Calculated properties

1. copper (space group Fm-3m, No. 225), (111) cleavage with Al replacing Cu atoms at the fracture plane, 2.01 Al atoms/nm² (1 per 9 primitive surface cells), charge-neutral supercell, cleaved between atomic layers 2.06 Å apart: r2SCAN+rVV10 on r2SCAN geometries (remark: the same calculation in r2SCAN missed its lab check) change in the relaxed work of separation per Al atom (its segregation energy from the crystal to the new surface, negative if it embrittles) -0.24 eV, relative change in the relaxed work of separation (from the pure crystal's) -2.1 %